compound, symmetry, case, method, remark, result
α-quartz silicon dioxide, P3₂21, "hydrogen interstitial defect, defect charge of -1", r2SCAN meta-GGA, -, net atomic charge from Bader analysis for one Si atom 3.3 Å from the center of the defect 3.23 e; net atomic charge from Bader analysis for one Si atom 3.6 Å from the center of the defect 3.23 e; net atomic charge from Bader analysis for one Si atom 4.6 Å from the center of the defect 3.22 e
β-Si3N4(0001) with 6.0 NH2 and 6.0 NH per nm², -, "surface N atom (bonded to 2 H and Si, and to Al of the adsorbate; donating 2 H bonds to N; level with the adsorbate-free surface's top heavy atom) beside intact adsorbed AlMeCl2, coverage 0.67 per nm²", HSE06 ΔSCF on r2SCAN+rVV10 geometries, "its lab check passed, but had no case like this", "N 1s binding energy (referenced to the vacuum level of the adsorbate-free surface, calibrated to one measured line) 402.97 eV; N 1s binding energy shift relative to the substrate peak 2.53 eV"
water interstitial (H2O or 2 OH) in amorphous In-Ga-Zn oxide of atomic ratio In:Ga:Zn = 10:1:1, -, "at a site beside a void where it rests at charge 0 as two hydroxyls, with O bonded to In at 2.15 Å, In at 2.17 Å, and O bonded to In at 2.22 Å, In at 2.23 Å, In at 2.25 Å, Fermi level at the conduction band minimum, against water vapour", DD-PBE0, "a learned potential made the glass; not checked against measurements, and a related check on crystals missed; without dispersion; one site in one model", formation energy in charge state 0 -1.47 eV
clean (111) surface of platinum, -, "surface Pt atom (bonded to 9 Pt, and to Cl of the adsorbate; level with the adsorbate-free surface's top heavy atom; one of 6 alike) beside the adsorbed product of the step MoO2Cl* → MoO2* + Cl* (earlier: MoO2Cl2 dissociates at its bond to Cl), coverage = 0.94/nm2", r2SCAN on r2SCAN+rVV10 geometries, the program warned about the relaxation's electronic state; the product may have lower forms, ground-state partial charge on Pt from Bader analysis 0.06 e; q_Bader(Pt) with the core hole (hole charge included) 0.10 e